Simulation summary

At the r²SCAN+rVV10 level, a single Mo adatom at a B step (with a triangular microfacet) of Ti(0001) (remark: this method missed its lab check on metal adatoms; the adatom is metastable, as it's lower once it enters or rearranges the surface) shows an adsorption energy at the step's foot, from the free atom (negative if bound) of -5.289 eV.

According to DFT-r2SCAN, zinc telluride (ZnTe) in F-43m, cubic ((111)[1-10] shear loading, all other σ_ij = 0) has a strain energy (at 42% shear strain) of 226.0 meV/atom and a strain energy (at 45.5% shear strain) of 252.4 meV/atom.